a substrate-free ultrathin film of anatase-type TiO$_2$ (parent space group I41/amd, (112) orientation, 3 cation layers) (adsorbate-free) was studied in PBEsol on r2SCAN+rVV10 geometries (remark: not checked against measurements; these methods wrongly put other TiO2 phases below rutile), where its energy relative to the bulk rutile (P42/mnm) phase equals 448.8 meV per cation and its energy of the crystal that it was cut from relative to the bulk rutile (P42/mnm) phase equals -63.4 meV per cation.